We ran HSE06 on Sn on Ga's site next to a vacancy of N in wurtzite GaN (space group P63mc) (charge +1, spin 1/2, about C1 symmetry, nucleus: Ga with 3 N at 1.92 to 1.96 Å, with the most spin) (remark: the isotropic part lacks core polarization) and found that its principal value of A(⁶⁹Ga) closest to zero is 663 MHz, its ⁶⁹Ga principal hyperfine coupling constant (second largest in magnitude) is 665 MHz and its ⁶⁹Ga principal hyperfine coupling constant (largest in magnitude) is 781 MHz. We ran HSE06 on the Ca–Zn complex (CaGa–ZnGa) in beta-gallium oxide (charge -1, spin 1/2, on the Ga site with 4 O at a mean 1.84 Å and the Ga site with 6 O at a mean 2.00 Å, about C1 symmetry, nucleus: Ga with 4 O at 1.83 to 1.87 Å, 3.43 Å from the atom with the most spin) (remark: the isotropic part lacks core polarization) and found that its principal value of A(⁶⁹Ga) closest to zero is -14.3 MHz, its ⁶⁹Ga principal hyperfine coupling constant (second largest in magnitude) is -15.1 MHz and its ⁶⁹Ga principal hyperfine coupling constant (largest in magnitude) is -15.6 MHz.